Simulation summary

GaGe2SbTe6 in P312
functional: strained cells' levels (r2SCAN, without spin-orbit coupling)
hole deformation potential: 1.9 eV

Ga$_{2}$Te$_{5}$ in I4/m, no. 87, temperature: 600, bands: hse06, carriers: holes, doping: 19
functional: strained cells' levels (r2SCAN, without spin-orbit coupling)
hole deformation potential: 1.8 eV